Computed values

crystal, case, theory, remark, "infrared intensity (per cell, field normal to the surface) [km/mol]"
α-cristobalite SiO2(101) surface with 4.9 single silanol groups per nm², "band of the torsion of OH bonded to Si (the higher in wavenumber of 2 such; one mode per cell) at the reacting site after the step Hf-O-H* + GaMe3 → Hf-O-GaMe2* + CH4 (earlier: HfCl4 binds at O-H and loses Cl as HCl, then H2O replaces the grafted group's Cl with OH, releasing HCl (three times)), A_cell = 1.6 nm²", r2SCAN+rVV10, not checked against measurements; the product may have lower forms, 5.0